Computed values

GeZnO2 (space group Cmmm, #65) by PBE (remark: doubtful) -> static εr 35.0
ordered Sn0.75Si0.25C (space group P-43m, #215), (001) plane strained biaxially by +1.5% by HSE06@PBE -> calculated minimum direct band gap 2.236 eV